First-principles data

LiScTeSe (R3m) by revPBE (remark: doubtful: the cell and its end members may not have kept one structure) -> LiScTe2–LiScSe2 mixing energy (R3m endmembers as reference) 23.43 meV/atom